1. hexagonal ordered Hf$_{2}$Se$_{0.5}$S$_{0.5}$ [P-6m2], Mo dopant on a Hf site (3-fold site), 1 out of 16: r2SCAN substitution energy 2.32 eV
2. BaLaAuTe3 [Cmcm], Co substituting for Au, 1 in 6: r2SCAN net spin moment of the cell 2 μB, largest spin moment on one atom 1.923 μB
3. orthorhombic La$_{5}$In$_{3}$O [Fmmm], Ge dopant on an In site (9-fold site), 1 out of 12: r2SCAN lattice constant a 12.11 Å, lattice constant b 12.14 Å, lattice constant c 14.95 Å, mean distance from the doped site to its 9 nearest neighbours 3.304 Å, change in volume per atom -1.128 %
4. tetragonal Y$_{5}$IrZn$_{4}$ [P4/mmm], (1 1 0)-oriented surface, thickness t = 4.9 Å: LDA (remark: doubtful: it includes the strain energy of another functional's geometry) surface energy 1.47 J/m²